With MACE-MPA-0 (machine-learned potential), we obtain for Cu2CdGeS2Te2 in Ama2, orthorhombic (under biaxial strain of +2.4% in the (100) plane, other dimensions fixed) a strain energy of 9.790 meV atom⁻¹ and a mean in-plane stress (negative in compression) of 2.487 GPa. With SevenNet-l3i5 (machine-learned potential), we obtain for PdAl2 in Fm-3m (-1.5% biaxial strain in the (110) plane, other dimensions held) a strain energy of 6.103 meV atom⁻¹ and a mean in-plane stress (negative in compression) of -3.901 GPa. With MACE-MPA-0 (machine-learned potential), we obtain for WNb2Ge2Si4 in C2/m, monoclinic (+3% uniaxial deformation along [001], cell otherwise fixed) a strain energy of 17.24 meV atom⁻¹ and an axial stress under uniaxial loading (tensile positive) of 12.18 GPa. With r2SCAN, we obtain for Cs6TeSO8F2 in F-43m, cubic (biaxial ε∥ = -3%, (111) plane) a strain energy of 7.297 meV atom⁻¹ and a mean in-plane stress (negative in compression) of -1.467 GPa. Calculations on Ta2Co in I4/mcm, tetragonal (uniaxial strain ∥ [001]: +1.6%) with EAM (force field) yield a strain energy of 1.426 meV atom⁻¹ and an axial stress under uniaxial loading (tensile positive) of 1.815 GPa. Calculations on VCoGe in Pnma, orthorhombic (biaxial ε∥ = +2%, (100) plane) with r2SCAN (remark: doubtful) yield a strain energy of 10.72 meV atom⁻¹. Calculations on In3Ga4Sb3As4 in R3m, rhombohedral (under biaxial strain of -3% in the (10-10) plane, other dimensions fixed) with PBEsol yield a strain energy of 22.68 meV atom⁻¹ and a mean in-plane stress (negative in compression) of -4.561 GPa. With r2SCAN, we obtain for MgCu2SiSe4 in Pmn21, orthorhombic (under biaxial strain of +4.5% in the (010) plane, other dimensions fixed) a strain energy of 38.01 meV atom⁻¹ and a mean in-plane stress (negative in compression) of 5.652 GPa.